Q: What does DFT-HSE06 give for N on O's site with added F near the interface of amorphous HfO2 on amorphous In2O3 (2.3 Å into the amorphous In2O3 from interface 1) (remark: one site in one model; the glass itself may hold the carrier; includes a wider rearrangement of the stack; this method missed its lab check)?
A: The transition level above valence band of amorphous In2O3 (+4/+3) is 1.71 eV.